Calculated properties

When TmZnSn2 (P4/nmm) is calculated with r²SCAN, the volume is 23 Å³ per atom.